Simulation summary

Q: What does r2SCAN meta-GGA give for Sr4Zn3Si5 (P6_3/mmc, no. 194)?
A: The density ρ is 4.04 g/cm3, the E_hull (compound itself excluded from the hull) is 7 meV per atom, the cohesive energy is 3.42 eV/atom and the D(EF) is 0.29 per eV per atom.